Calculated properties

Q: What does PBE+D3(BJ) give for an ultrathin sheet of Mo2SSe3 [Cm] (1 layer) (remark: doubtful)?
A: The ionization potential is 5.25 eV.

Task: estimate the r²SCAN result for the pyrite PdSe2 (001) surface (6.3 Å film).
Answer: ionization potential 5.29 eV